First-principles data

PBEsol on rescaled r2SCAN geometries predicts that the defect pair of interstitial hydrogen and off-center chlorine substituting for ruthenium in Ru (P6_3/mmc) (96-site supercell) (remark: not checked against measurements; may include binding to the vacancy beside Cl; only an order of magnitude, with no vibrational entropy) has a common logarithm of the equilibrium pair formation constant at 100 °C (pairs over the product of unbound solutes, each normalised per host atom, at infinite dilution) of 4.6 and a common logarithm of the equilibrium pair formation constant at 400 °C (pairs over the product of unbound solutes, each normalised per host atom, at infinite dilution) of 2.8.